Task: estimate the GLLB-SC result for aragonite CaCO$_3$ [Pnma] (remark: doubtful).
Answer: hole mass (harmonic mean over directions) 1.731 m_e

Task: estimate the DFT (LDA) result for tetragonal TiCa$_2$GeN$_4$ [I$\bar{4}$].
Answer: hole mass (harmonic mean over directions) 2.017 m_e

Q: What does DFT (PBE) give for trigonal HfTiCrN$_3$ [P3m1] (-2% biaxial strain in the (0001) plane)?
A: The calculated band gap is 0.0 eV.

Task: estimate the vdW-DF-cx result for tetragonal GePbO$_2$ [P4mm].
Answer: hole mass (harmonic mean over directions) 1.211 m_e, shear modulus (Hill average) 21.66 GPa, Young's modulus (Hill average) 56.61 GPa, elastic constant C11 89.74 GPa and elastic constant C12 84.30 GPa

Q: What does DFT (PBE) give for monoclinic NbTaCN [Cm] (at 4.5 GPa)?
A: The volume is 11 Å³/atom.

Q: What does DFT (LDA) give for monoclinic ordered CuGaS$_{0.5}$Se$_{1.5}$ [C2]?
A: The hole mass (harmonic mean over directions) is 0.158 m_e.

Q: What does rigid-ion Morse (force field) give for orthorhombic ordered Sn$_{0.75}$Ge$_{0.25}$O$_2$ [Cmmm] (+2% uniaxial strain along [010])?
A: The volume is 11 Å³/atom.

Task: estimate the WC result for LiNbS3 [R3c] (remark: doubtful: it includes the strain energy of another functional's geometry).
Answer: formation energy -1.0 eV/atom